interstitial H in amorphous InGaZnO4 (cooled at 3 K/ps), Fermi level at the conduction band minimum, against ½H2; HSE06 hybrid DFT (remark: a learned potential made the glass; the activation energy is too high, to judge by measurements); σ over samples of min E_f + Em (long-range), charge +1: 0.10 eV
amorphous indium magnesium oxide (In:Mg = 5:1 in atomic ratio) with interstitial hydrogen, EF = E_CBM, μ = ½E(H2); HSE06 (relaxed in HSE06) (remark: a learned potential made the glass; the activation energy is too high, to judge by measurements on In-Ga-Zn oxides); σ over samples of min E_f + Em (long-range), charge +1: 0.16 eV